Compound; System; Theory; Remark; Result
reaction of an adsorbed hydrogen atom with IrF* to yield HF* and an adsorbed iridium atom on the Si-terminated IrSi(011) facet (unit cell with b < a < c); -; harmonic transition-state theory on RPBE//rev-vdW-DF2; "the saddle is only one stage's, and another may be higher; DFT didn't follow the whole path"; "log10 of the forward rate constant in s⁻¹ (200 °C, per site at unit coverages) 4.7; log10 of the forward rate constant in s⁻¹ (300 °C, per site at unit coverages) 6.0; log10 of the forward rate constant in s⁻¹ (400 °C, per site at unit coverages) 7.0; log10 of the backward rate constant in s⁻¹ (300 °C, per site at unit coverages) 10.4"
gas-phase reaction LiBr → Li + Br; -; a collision-limit estimate on ωB97M(2)//PBE0-D3(BJ); not checked against measurements; "log10 of an upper bound on the high-pressure rate constant in s⁻¹ (200 °C) -29.9; log10 of an upper bound on the high-pressure rate constant in s⁻¹ (300 °C) -22.1; log10 of an upper bound on the high-pressure rate constant in s⁻¹ (400 °C) -16.6"
reaction Mo(C6H6)* → Mo* + C6H6* on Mo/N-terminated β-Mo2N(001); -; harmonic transition-state theory on rev-vdW-DF2; "this method missed its lab check on barriers; DFT didn't follow the whole path"; "log10 of the forward rate constant in s⁻¹ (200 °C) 5.8; log10 of the forward rate constant in s⁻¹ (300 °C) 6.8; log10 of the forward rate constant in s⁻¹ (400 °C) 7.5; log10 of the backward rate constant in s⁻¹ (300 °C, per site at unit coverages) 5.6"
MoO₂(C₂H₅)F* + H* → MoO₂F* + C₂H₆* step on the (110) surface of Mo; -; rev-vdW-DF2; "this method missed its lab check; the saddle is only one stage's, and another may be higher; DFT didn't follow the whole path"; activation barrier from the separately adsorbed reactants 0.71 eV
adsorbed (CH₃)₂NNH₂ on Hf/N-terminated HfN(100); -; r2SCAN+rVV10//rev-vdW-DF2; "the same calculation in rev-vdW-DF2 missed its lab check on binding energies; the program warned about an electronic state"; "harmonic free energy of adsorption at 10 Pa (200 °C) -0.24 eV; harmonic free energy of adsorption at 10 Pa (300 °C) 0.03 eV; harmonic free energy of adsorption at 10 Pa (400 °C) 0.30 eV"
aqueous half-reaction [CuO(H2O)4]⁺ + H2O + H⁺ + e⁻ ⇌ [Cu(OH)(H2O)5]⁺; -; ωB97M-V/SMD//B3LYP-D4 with 12 explicit outer waters; the method's mean absolute error on like measurements is 0.19 V; standard reduction potential vs SHE 2.51 V
the gas-phase dissociative ionization e⁻ + Ta(NEtMe) → Ta + NEtMe⁺ (rearranged) + 2 e⁻; -; ωB97M-V//ωB97X-D3(BJ); "not checked against measurements; an atom's spin-orbit lowering may be too small"; thermochemical threshold energy at 0 K 8.56 eV
a-Al₂O₃ slab with 7.2 surface OH per nm²; "Mo(CO)6 adsorbed on a full inhibitor layer of ethanethiol (bound by EtSH + OH* → C2H5S* + H2O; 4.5 per nm²), less one molecule per cell,, 1.11 nm² of surface per supercell"; transition-state theory on ωB97M-V//r2SCAN+rVV10; "not checked against measurements; one patch of a glass that a learned potential made; the slab has a lower form; with estimated vibrations"; "Arrhenius activation energy of molecular desorption (250 °C) 0.64 eV; log10 of the rate constant of molecular desorption in s⁻¹ (150 °C) 8.8; log10 of the rate constant of molecular desorption in s⁻¹ (250 °C) 10.3; log10 of the rate constant of molecular desorption in s⁻¹ (350 °C) 11.2"